DFT results

(0 0 1)-oriented wolframite-type MgMoO4 surface in No. 13, 7.3 Å film | r²SCAN+rVV10 | electron affinity (EA): 4.51 eV